Calculated properties

rev-vdW-DF2//r²SCAN+rVV10 gives the reaction In-O-H* + SiCl4 → In-O-SiCl3* + HCl (next cycle's ligand exchange; following O-H* + InMe3 → O-InMe2* + CH4 and then O-InMe2* + H2O → O-InMe(OH)* + CH4 and then O-InMe(OH)* + H2O → O-In(OH)2* + CH4; the grafted In is bonded to one O and one OH of the surface) on α-cristobalite SiO₂(101) at a hydroxyl coverage of 4.9 nm⁻² (one OH per silanol Si) (1.63 nm² cell) (remark: r2SCAN+rVV10 missed its lab check on barriers; a lower path may exist; other bonds change too; the starting surface has a lower form) an activation barrier from an intermediate of 1.07 eV, a TS energy relative to isolated reactants of -0.10 eV and a reverse activation energy from an intermediate of 1.20 eV.
DD-r²SCAN gives Nb on Hf's site next to Si on Hf's site in monoclinic HfO2 (P21/c) (net spin 1 μB at charge 0 and 2 μB at charge -1, in a metastable form at charge -1) (remark: such values missed their lab check) an Eem for electron capture at q = 0 (vertical, if radiative) of 0.29 eV and a vertical photoionization energy for electron emission from charge state -1 of 2.17 eV.